PBEsol+DMFT gives a slab cut parallel to the (10-10) plane of KCoCl3 (slab thickness of about 12 Å, surface indexed in the ordered cell) a largest lasting moment of a d shell in the paramagnet of 2.850 μB and a largest instantaneous moment of a d shell of 2.877 μB.
PBEsol+DMFT gives the (110) surface of TiMnFeAl (space group F-43m) (6.2 Å film) a largest lasting moment of a d shell in the paramagnet of 2.824 μB and a largest instantaneous moment of a d shell of 3.148 μB.
PBEsol+DMFT gives N on the C site (N_C) (site 3 of 4) in Ta5V2C7 (space group R-3m) (N doping level: 4.76%) a largest lasting moment of a d shell in the paramagnet of 0.216 μB and a largest instantaneous moment of a d shell of 1.782 μB.
PBEsol+DMFT gives the (110) surface of MnAu2Ga (space group Fm-3m) (8.9 Å film) a largest lasting moment of a d shell in the paramagnet of 3.983 μB and a largest instantaneous moment of a d shell of 4.052 μB.
PBEsol+DMFT gives W substituting for Ta in Ta2Pd3 (space group I4/mmm) (1 in 10) a largest lasting moment of a d shell in the paramagnet of 0.031 μB and a largest instantaneous moment of a d shell of 0.828 μB.
PBEsol+DMFT gives As on the S site (As_S) (site 1 of 8) in Hf2ZrNbS8 (space group P3m1) (1 in every 24 substituted) a largest lasting moment of a d shell in the paramagnet of 0.283 μB and a largest instantaneous moment of a d shell of 1.693 μB.
PBEsol+DMFT predicts that Fe6IrGa (space group R-3m) has a largest lasting moment of a d shell in the paramagnet of 2.092 μB and a largest instantaneous moment of a d shell of 2.500 μB.
PBEsol+DMFT gives Zr3Mn2Au (space group P4/mmm) a largest lasting moment of a d shell in the paramagnet of 0.480 μB and a largest instantaneous moment of a d shell of 1.926 μB.
PBEsol+DMFT predicts that TaV5Ni2 (space group P-4m2) has a largest lasting moment of a d shell in the paramagnet of 0.343 μB, a largest instantaneous moment of a d shell of 1.919 μB and a mass enhancement of the quasiparticles of 1.378.
PBEsol+DMFT gives Ba2Cu2CoO2Se2 (space group I4/mmm) a largest lasting moment of a d shell in the paramagnet of 2.636 μB and a largest instantaneous moment of a d shell of 2.699 μB.
PBEsol+DMFT gives S on the N site (S_N) in V4CP2N (space group P-3m1) (1 in every 4 substituted) a largest lasting moment of a d shell in the paramagnet of 0.320 μB and a largest instantaneous moment of a d shell of 1.851 μB.
PBEsol+DMFT gives RuAgO4 (space group I41/a) a largest lasting moment of a d shell in the paramagnet of 0.245 μB, a largest instantaneous moment of a d shell of 1.677 μB and a mass enhancement of the quasiparticles of 1.135.
PBEsol+DMFT gives VMoO5 (space group P4/n) a largest lasting moment of a d shell in the paramagnet of 0.946 μB and a largest instantaneous moment of a d shell of 1.611 μB.
PBEsol+DMFT predicts that a slab cut parallel to the (001) plane of Co2PtNi2 (thickness ≈ 8 Å, indexed as {110} in the underlying tetragonal cell, Fe substituted for the outermost Co) has a largest lasting moment of a d shell in the paramagnet of 2.892 μB and a largest instantaneous moment of a d shell of 3.001 μB.
PBEsol+DMFT gives Y3Co2 (space group P-3m1) a largest lasting moment of a d shell in the paramagnet of 0.096 μB, a largest instantaneous moment of a d shell of 1.411 μB and a mass enhancement of the quasiparticles of 1.136.
PBEsol+DMFT predicts that Cr on the Nb site (Cr_Nb) in WC-type NbN (1 in every 18 substituted) has a largest lasting moment of a d shell in the paramagnet of 0.685 μB and a largest instantaneous moment of a d shell of 1.950 μB.
PBEsol+DMFT predicts that Ni4Al (space group Imma) has a largest lasting moment of a d shell in the paramagnet of 0.166 μB, a largest instantaneous moment of a d shell of 1.011 μB and a mass enhancement of the quasiparticles of 1.735.
PBEsol+DMFT predicts that Sn on the Fe site (Sn_Fe) in FeCu4S4 (space group I-42m) (1 in every 4 substituted) has a largest lasting moment of a d shell in the paramagnet of 2.945 μB and a largest instantaneous moment of a d shell of 3.096 μB.
PBEsol+DMFT gives the (100) surface of FeNbGe2 (space group P4/nmm) (7.2 Å thin film) a largest lasting moment of a d shell in the paramagnet of 1.655 μB, a largest instantaneous moment of a d shell of 2.241 μB and a mass enhancement of the quasiparticles of 3.041.
PBEsol+DMFT predicts that a slab cut parallel to the (001) plane of Mn4GeS8 (slab thickness of about 14 Å, surface indexed in the ordered cell) has a largest lasting moment of a d shell in the paramagnet of 2.228 μB and a largest instantaneous moment of a d shell of 2.763 μB.
PBEsol+DMFT gives RhPt2Al3 (space group P4/mmm) a largest lasting moment of a d shell in the paramagnet of 0.054 μB, a largest instantaneous moment of a d shell of 1.112 μB and a mass enhancement of the quasiparticles of 1.020.
PBEsol+DMFT gives V3S4 (space group C2/m) a largest lasting moment of a d shell in the paramagnet of 2.156 μB and a largest instantaneous moment of a d shell of 2.547 μB.
PBEsol+DMFT predicts that the (110) surface of Mn2RuSn (space group F-43m) (8.6 Å film) has a largest lasting moment of a d shell in the paramagnet of 3.643 μB and a largest instantaneous moment of a d shell of 3.787 μB.
PBEsol+DMFT predicts that the (110) surface of MnRhPtAl (space group F-43m) (6.4 Å thin film) has a largest lasting moment of a d shell in the paramagnet of 4.094 μB and a largest instantaneous moment of a d shell of 4.176 μB.
PBEsol+DMFT gives LaPdCuGa (space group R3m) a largest lasting moment of a d shell in the paramagnet of 0.019 μB, a largest instantaneous moment of a d shell of 0.720 μB and a mass enhancement of the quasiparticles of 1.005.
PBEsol+DMFT predicts that the (10-10) surface of MgLaNi2As2 (space group P-3m1) (10.7 Å film) has a largest lasting moment of a d shell in the paramagnet of 0.133 μB, a largest instantaneous moment of a d shell of 0.965 μB and a mass enhancement of the quasiparticles of 1.308.
PBEsol+DMFT predicts that Hf on the Ti site (Hf_Ti) (6-fold site) in Ti5CuSb2 (space group I4/mcm) (Hf doping level: 10%) has a largest lasting moment of a d shell in the paramagnet of 0.311 μB and a largest instantaneous moment of a d shell of 1.704 μB.
PBEsol+DMFT predicts that VInO3 (space group R3c) has a largest lasting moment of a d shell in the paramagnet of 1.952 μB and a largest instantaneous moment of a d shell of 2.139 μB.
PBEsol+DMFT predicts that LaCoNi (space group P-6m2) has a largest lasting moment of a d shell in the paramagnet of 0.448 μB and a largest instantaneous moment of a d shell of 1.500 μB.
PBEsol+DMFT predicts that the (100) surface of FeIrPt6 (space group I4/mmm) (5.8 Å thin film) has a largest lasting moment of a d shell in the paramagnet of 2.929 μB and a largest instantaneous moment of a d shell of 3.063 μB.
PBEsol+DMFT gives the (110) surface of TiCu8 (space group I4/mmm) (10.9 Å thin film) a largest lasting moment of a d shell in the paramagnet of 0.354 μB, a largest instantaneous moment of a d shell of 1.686 μB and a mass enhancement of the quasiparticles of 1.137.
PBEsol+DMFT gives CoCuAu2In2 (space group C2/m) a largest lasting moment of a d shell in the paramagnet of 0.290 μB, a largest instantaneous moment of a d shell of 1.449 μB and a mass enhancement of the quasiparticles of 1.364.